polar orthorhombic HfO2 (space group Pca21, no. 29), Hf vacancy (V_Hf), charge -1, spin 1/2, about C1 symmetry, nucleus: O with 1 O at 1.32 Å and 1 Hf at 2.40 Å, part of the defect and with the most spin by DFT-HSE06 (remark: the state is in doubt; the electron may be partly the host's own) => net p spin on the atom (in its PAW sphere) 0.514 electrons
α-Al2O3, Mg-vacancy pair (Mg_Al–V_Al), charge -1, spin 1/2, about C1 symmetry, nucleus: O with 3 Al at 1.86 to 1.92 Å, with the most spin by DFT-HSE06 (remark: the ground state is unsure) => net p spin on the atom (in its PAW sphere) 0.645 electrons
β-Si3N4, Au dopant on a Si site (Au_Si), charge 0, spin 1/2, about C1 symmetry, nucleus: N with 2 Si at 1.68 to 1.70 Å and 1 Au at 1.95 Å, 3.27 Å from the atom with the most spin by DFT-HSE06 (remark: the ground state is unsure) => net p spin on the atom (in its PAW sphere) 0.047 electrons
α-quartz SiO2 (space group P3221), Se on O's site, charge +1, spin 1/2, about C1 symmetry, nucleus: O with 2 Si at 1.60 to 1.63 Å, 2.96 Å from the atom with the most spin by DFT-HSE06 => net p spin on the atom (in its PAW sphere) 0.018 electrons
wurtzite GaN, Co dopant on a Ga site (Co_Ga), charge -1, spin 3/2, about C3v symmetry, nucleus: N with 4 Ga at 1.93 to 1.96 Å, 4.92 Å from the atom with the most spin, mean of 6 alike by DFT-HSE06 => net p spin on the atom (in its PAW sphere) 0.002 electrons